Crystal  System  Theory  Remark  Ground-state Bader charge of Si [e]  Bader charge on Si in the core-hole state, including the charge of the hole [e]  Adsorbate's uptake of Bader electrons in response to core ionisation (overstates the charge transfer)
Si(100)-(2×1) with two H atoms per dimer, one at each end  Si atom (in C5H13O2Si; bonded to 2 O and C, and to Si of the surface) of the adsorbed product of the step Si-H* + Si(nPr)(OMe)3 → Si-Si(nPr)(OMe)2* + MeOH, surface coverage 0.85 nm⁻²  r2SCAN on r2SCAN+rVV10 geometries  the product may have lower forms  2.40  1.68  0.88
amorphous SiO₂ with a surface OH density of 4.1 nm⁻²  Si atom (in C4H10O2Si; bonded to 2 O, and to 2 O of the surface) of the adsorbed product of the step O-H* + O-Si(OEt)3* → (O)2Si(OEt)2* + EtOH (earlier: Si(OEt)4 binds at O-H and loses OEt as EtOH), surface coverage 0.69 nm⁻²  r2SCAN on r2SCAN+rVV10 geometries  one small patch, and a learned potential made the glass; the surface is metastable, as it has a lower form; the product may have lower forms  3.21  3.44  0.37